First-principles data

monoclinic La2OSe2 (P21/c, No. 14); GGA-PBEsol; mean separation ⟨d⟩ between selenium and its 4 closest neighbors 3.027 Å
monoclinic ordered CdS0.5Te0.25Se0.25 (Pm, No. 6); r²SCAN; mean separation ⟨d⟩ between selenium and its 4 closest neighbors 2.666 Å; mean separation ⟨d⟩ between tellurium and its 4 closest neighbors 2.804 Å
AgGaSeS (I212121); GGA-PBEsol; mean separation ⟨d⟩ between selenium and its 4 closest neighbors 2.518 Å
Cu2ZnSnSe3S (P1); GGA-PBEsol; mean separation ⟨d⟩ between selenium and its 4 closest neighbors 2.458 Å